First-principles data

DD-PBE0 predicts that interstitial hydrogen in amorphous indium tin oxide (In:Sn = 9:1) (153-atom supercell, sample 4, E$_{F}$ at the CBM, referenced to ½H$_{2}$) (remark: a learned potential made the glass; the activation energy is too high, to judge by measurements on In-Ga-Zn oxides) has a sum of the lowest formation energy and the long-range migration barrier, charge +1 of 0.01 eV.
HISS predicts that H_i defect in amorphous In-Ga-Zn oxide, cation ratio In:Ga:Zn = 2:2:1 (168-atom supercell, sample 8, E$_{F}$ at the CBM, referenced to ½H$_{2}$) (remark: a learned potential made the glass; the activation energy is too high, to judge by measurements) has a sum of the lowest formation energy and the long-range migration barrier, charge +1 of 0.57 eV.